Computed values

Within PBEsol, tetragonal Gd₂HfN₂S₂ (space group I4/mmm) is found to have a magnetization M of 2.0 Bohr magnetons per atom.
Within PBEsol+SOC, rhombohedral Fe₆Si (space group R3̄m) (spins ferromagnetic) is found to have a magnetization M of 1.8 Bohr magnetons per atom.
orthorhombic AlCoRu (space group Cmcm) was studied in r2SCAN+rVV10, where its magnetization M equals 0.8 Bohr magnetons per atom.
monoclinic Ca₂O₆RhZn (space group C2/m) was studied in LAK, where its magnetization M equals 0.3 Bohr magnetons per atom.
orthorhombic B₄Co₃Fe (space group Pmm2) was studied in PBEsol, where its magnetization M equals 0.1 Bohr magnetons per atom.
Within HSE06, tetragonal NiPt₂Zn (space group I4/mmm) (spins ferromagnetic) is found to have a magnetization M of 0.4 Bohr magnetons per atom.
rhombohedral Co₈Mn₄SiSn₃ (space group R3̄m) was studied in PBEsol, where its magnetization M equals 1.3 Bohr magnetons per atom.
Within WC, rhombohedral CrLa₂MgO₆ (space group R3̄) (+0.8% biaxial strain in the (0001) plane) is found to have a magnetization M of 0.2 Bohr magnetons per atom.
Within MS-PBEl, cubic Al₃GaMn₄Nb₄Ru₄ (space group P4̄3m) is found to have a magnetization M of 0.2 Bohr magnetons per atom.
Rh5Co (space group P-3m1) was studied in PBEsol+SOC, where its magnetization M equals 0.3 Bohr magnetons per atom.
trigonal IrLaO₆Sb (space group P312) (-3% biaxial strain in the (0001) plane) was studied in LDA, where its magnetization M equals 0.1 Bohr magnetons per atom.
Within r2SCAN, rhombohedral AlNiO₃ (space group R3c) is found to have a magnetization M of 0.2 Bohr magnetons per atom.
Within r2SCAN, tetragonal Co₄Ge₅Ta (space group P4/mmm) is found to have a magnetization M of 0.4 Bohr magnetons per atom.
Within r2SCAN, tetragonal Ge₂NiRuSm (space group I4̄m2) (at 3 GPa) is found to have a magnetization M of 1.1 Bohr magnetons per atom.
tetragonal Ag₂FeO₈Ru (space group I4̄) was studied in r2SCAN, where its magnetization M equals 0.1 Bohr magnetons per atom.
hexagonal MgN₂V (space group P6₃/mmc) was studied in r2SCAN+SOC, where its magnetization M equals 0.2 Bohr magnetons per atom.